First-principles data

B2CS (space group I-42d) was studied in HSE06, on the structure from r2SCAN, where its electronic permittivity in HSE06 equals 7.13.
Within HSE06, on the structure from r2SCAN+rVV10, defect chalcopyrite HgGa$_2$S$_4$ is found to have an electronic permittivity in HSE06 of 5.80.
Within HSE06, on the structure from HSE06, LiAlO2 (space group I-42d) is found to have an electronic permittivity in HSE06 of 2.62.